rev-vdW-DF2//r²SCAN+rVV10 gives the reaction N-H* + Cu(hfac)2 → N-Cu(hfac)* + Hhfac (first ligand exchange) on β-Si3N4(0001) with 6.0 NH2 and 6.0 NH per nm² (1.50 nm² cell) (remark: r2SCAN+rVV10 missed its lab check on barriers) an E$_a$ from the adsorbed state of 1.33 eV, a transition-state energy relative to the separated reactants of 0.15 eV and an activation energy of the reverse reaction starting from the adsorbed products of 0.21 eV.